DFT results

We ran r2SCAN on CrB-type ScSi in Cmcm (-3% uniaxial strain along [010]) (remark: without LO-TO splitting) and found that its highest zone-center phonon is 412 cm-1.